Calculated properties

r2SCAN+U run on La3Ni2O7 (P21/m) finished: E_form = -2.81 eV atom⁻¹
r²SCAN run on Sc5CS4 (I4/m) finished: E_form = -1.90 eV atom⁻¹
r2SCAN+rVV10 run on KTlIn2TeSe3 (C2) finished: E_form = -0.83 eV atom⁻¹
vdW-DF-cx run on SSe₂Zr (P2₁/m, monoclinic) finished: E_form = -1.20 eV atom⁻¹
r²SCAN run on CaNdO2 (I41/amd) finished: E_form = -3.02 eV atom⁻¹
revTPSS run on CaNa₈Pd (Cmcm, orthorhombic) finished: E_form = -0.09 eV atom⁻¹
r²SCAN run on CsSrAsO3 (P21/c) finished: E_form = -2.18 eV atom⁻¹
r²SCAN run on LaOs3IrSb12 (R-3) finished: E_form = -0.35 eV atom⁻¹